Calculated properties

Q: What does GGA-PBE give for the (100) surface of AlGaN2 (space group P-4m2) (14.1 Å film)?
A: The VBM depth below vacuum is 5.59 eV.